First-principles data

Crystal & Symmetry & Case & Theory & Remark & E_surf [J/m^2] \\
\hline
La2Pd4InAl & P-3m1 & (10-10) slab, 3.9 Å thick & WC & doubtful: it includes the strain energy of another functional's geometry & 1.56 \\